DFT results

PdSeS (P2_12_12_1); r2SCAN+rVV10; Se–S nearest-neighbor distance 2.25 Å; Pd–S nearest-neighbor distance 2.34 Å
PuScBa2O6 (Fm-3m); DFT (r2SCAN); Sc–O nearest-neighbor distance 2.11 Å; Pu–O nearest-neighbor distance 2.13 Å; Ba–O nearest-neighbor distance 2.99 Å